DFT results

- tetragonal TaNb5Si2 (P-4m2): PET-MAD-S 1.6 (machine-learned potential) formation energy per atom -0.39 eV/atom
- cubic Hf6AuSn (Pm-3): HSE formation energy per atom -0.25 eV/atom